Calculated properties

interstitial H atom close to the interface of amorphous HfO2 with single-layer WSe2, 5.6 Å deep in the amorphous HfO2 measured from interface #2, number of bonds: 1 to O for charge +1 e, 3 to Hf for charge -1 e; TASK (remark: one site in one model; one charge is only metastable; the same calculation in HSE06 missed its lab check); (+1/0) charge transition level above the VBM of monolayer WSe2: 3.51 eV; (0/-1) charge transition level above the VBM of monolayer WSe2: -0.53 eV